Formula, Symmetry, Case, Functional, Remark, Result
CaTe2F10, "C2/c, no. 15", free holes, HSE06 + SOC, -, (PF/τ)_max (300 K) 7.8 ×10¹⁰ W/(m K² s); (PF/τ)_max (600 K) 16 ×10¹⁰ W/(m K² s); (PF/τ)_max (900 K) 20 ×10¹⁰ W/(m K² s)
BiCuF5, C2/c, -, r2SCAN and HSE06, has imaginary modes, high-frequency relative permittivity 2.62; RI 1.62; n_max − n_min 0.104; below-bandgap Fresnel reflectance 0.056; αe 9.05 Å³ per formula unit; highest polar LO phonon frequency 628 cm⁻¹
luzonite-type InGa3P4, -, -, r²SCAN, -, one-dimensional root-mean-square displacement of phosphorus at 0 K 4.7 pm; one-dimensional root-mean-square displacement of phosphorus at 300 K 8.1 pm; one-dimensional root-mean-square displacement of gallium at 0 K 4.2 pm; one-dimensional root-mean-square displacement of gallium at 300 K 8.6 pm; one-dimensional root-mean-square displacement of indium at 0 K 3.9 pm; one-dimensional root-mean-square displacement of indium at 300 K 8.9 pm
La3FeGaS7, "P6_3, no. 173", -, r2SCAN and HSE06, -, largest longitudinal piezoelectric stress constant 1.71 C m⁻²; maximum longitudinal piezoelectric strain coefficient 54.8 pC/N; largest shear piezoelectric strain coefficient 58.0 pC/N; magnitude of dh 15.4 pC/N; piezoelectric voltage constant g33 maximized over crystal orientation 189 mV m/N; maximum thickness-mode electromechanical coupling coefficient k_t² 19.4 %
Sr3CaRhO6, R-3c, -, r²SCAN, -, pressure coefficient of the highest-frequency mode 4.9 cm-1/GPa; mode gamma of the highest-energy phonon 0.94; minimum phonon Gruneisen parameter with a low-frequency cutoff of 50 cm-1 0.65; bulk modulus (K) 112 GPa
SnSbBS4, "P2_1, no. 4", -, r2SCAN+rVV10, -, phonon free energy at 50 K 47 meV per atom; phonon free energy at 100 K 43 meV per atom; phonon free energy at 200 K 24 meV per atom; phonon free energy at 298 K -4 meV per atom; phonon free energy at 600 K -129 meV per atom; phonon free energy at 1000 K -353 meV per atom
Cu2InAlTe4, "I-42m, no. 121", free holes, r2SCAN + SOC, "The undoped crystal's own electrons and holes change the coefficient by 10 μV/K or more up to 10¹⁸ per cm³ at 600 K and up to 10¹⁹ at 900 K, and the second set's often at heavier doping and lower temperature too. Those values, of which some even have their sign reversed, hang on the gap, and on giving electrons and holes the same relaxation time. r2SCAN usually makes a gap too narrow. HSE06 gives these bands a gap of 1.00 eV", Seebeck coefficient at 600 K and a carrier concentration of 1e+18 cm⁻³ 432 μV K⁻¹; Seebeck coefficient at 600 K and a carrier concentration of 1e+19 cm⁻³ 358 μV K⁻¹; Seebeck coefficient at 600 K and a carrier concentration of 1e+20 cm⁻³ 179 μV K⁻¹; Seebeck coefficient at 600 K and a carrier concentration of 1e+21 cm⁻³ 74 μV K⁻¹
Ca2SF2, "P-3m1, no. 164", -, r²SCAN, -, one-dimensional r.m.s. amplitude of vibration of calcium atoms at 0 K 0.048 Å; one-dimensional r.m.s. amplitude of vibration of sulfur atoms at 0 K 0.050 Å; one-dimensional r.m.s. amplitude of vibration of fluorine atoms at 0 K 0.064 Å
Ru2Ge3, "P-4c2, no. 116", conduction-band electrons, r2SCAN + SOC, "The undoped crystal's own electrons and holes change the coefficient by 10 μV/K or more up to 10¹⁹ per cm³ at 600 K and up to 10²⁰ at 900 K, and the second set's often at heavier doping and lower temperature too. Those values, of which some even have their sign reversed, hang on the gap, and on giving electrons and holes the same relaxation time. HSE06 gives these bands a gap of 0.78 eV", Seebeck coefficient at 300 K and a carrier concentration of 1e+18 cm⁻³ -661 μV K⁻¹; Seebeck coefficient at 300 K and a carrier concentration of 1e+19 cm⁻³ -463 μV K⁻¹; Seebeck coefficient at 300 K and a carrier concentration of 1e+20 cm⁻³ -270 μV K⁻¹; Seebeck coefficient at 300 K and a carrier concentration of 1e+21 cm⁻³ -110 μV K⁻¹
NaCaAlF6, P321, electrons, HSE06 + SOC, -, Seebeck coefficient at 600 K and a carrier concentration of 1e+18 cm⁻³ -513 μV K⁻¹; Seebeck coefficient at 600 K and a carrier concentration of 1e+19 cm⁻³ -317 μV K⁻¹; Seebeck coefficient at 600 K and a carrier concentration of 1e+20 cm⁻³ -139 μV K⁻¹
Bi(TeO3)F, Pca21, -, r²SCAN, signs depend on the cell's orientation, electronic term of the EO tensor element r13 -0.41 pm/V; electronic term of the EO tensor element r23 -0.16 pm/V; electronic term of the EO tensor element r33 -1.23 pm/V; electronic term of the EO tensor element r51 -0.45 pm/V; electronic term of the EO tensor element r42 -0.17 pm/V
MoTe2, "P-6m2, no. 187", -, r2SCAN and r2SCAN+rVV10, -, highest polar LO phonon frequency 293 cm⁻¹